When a Σ13(134) GB in Mo is calculated with PET-MAD (a learned potential), the boundary energy is 1.74 J/m² and the excess volume is 0.192 Å.

When Ga replacing Ge in layer 1 at an amorphous Ti$_{0.50}$(Si,Ge)0.50 contact to Si$_{0.5}$Ge$_{0.5}$ (sample 9, site 4, nearest neighbours: 3 Ti, 2 Ge, 1 Si) is calculated with PET-MAD (a learned potential, unrelaxed), the segregation energy from the bulk is -0.0179 eV.

We ran PET-MAD (a learned potential) on a Σ5(310) grain boundary in Mo with S in hole 1 and S for its roomy atom and found that its segregation energy per defect is -1.94 eV, its boundary energy is -2.31 J/m² and its excess volume is 1.83 Å.

We ran PET-MAD (a learned potential, unrelaxed) on S for Si in plane 1 (site 3, with 6 Ti and 2 Si as neighbours) at a contact of amorphous Ti0.50Si0.50 on Si, sample 11 and found that its segregation energy from the bulk is -1.33 eV.

We ran r2SCAN (VASP, on a learned potential's structure, coarse mesh) on a Σ3(112) twin boundary in Ir with Cl occupying interstitial position 1 and found that its segregation energy per defect is -2.67 eV.

We ran a tunnelling model on HSE06 + spin-orbit coupling on As substituting for Si in plane 2 (site 1, 4 Si neighbors) at the a-Ti$_{0.50}$Si$_{0.50}$/Si interface, sample 17 and found that its log10 of the contact resistivity in Ω cm² is -9.16.

We ran BEEF-vdW (VASP) on oxygen on V(110) and found that its O adsorption energy at 1/4 ML is -5.02 eV, its O adsorption energy from 1/4 to 1/2 ML is -4.35 eV, its O adsorption energy from 1/2 to 1 ML is -3.33 eV, its change in work function at 1/4 ML is -0.02 eV and its upright O vibration at 1/4 ML is 500 cm⁻¹.

When the hydrogen atom jumping along the Si⁰–Si²⁺–CH$_{2}$ route (CH$_{2}$ replacing O) in model H of the interface between (110) silicon and SiO$_{2}$ (entry 20, with Si–Si bond length 2.40 Å and Si–O–Si bond angle 129°) strained by +3.0% is calculated with HSE06, the energy change in the hop is 0.382 eV and the migration barrier is 1.62 eV.